First-principles data

- TiCuIn in P63/mmc: AM05 V/N 16 Å³ per atom